We ran DFT-PBEsol on hexagonal SrNiO3 in P6_3/mmc, hexagonal (biaxially strained by +2.4% in the (11-20) plane, cell otherwise fixed) (remark: doubtful) and found that its hole effective mass (harmonic mean over directions) is 3.389 m0.

We ran DFT-r2SCAN on BaMg2P2O8 in P-3 (-2% biaxial strain in the (0001) plane) (remark: doubtful) and found that its hole effective mass (harmonic mean over directions) is 8.149 m0.